First-principles data

With DD-RSH-CAM, we obtain for a Si substitutional on Ti in tausonite (strontium titanate) (remark: the carriers may be the host's own; a charge may not be stable; a further charge may be stable) a highest stable charge q of 2 e. With r2SCAN with HSE06 band edges, we obtain for a Ru substitutional on Al in Al3YN4 [No. 8] (alloy with ordered site occupancy, 2a crystallographic site with 4 adjacent nitrogen atoms, 1.95 Å away on average) a highest stable charge q of 3 e.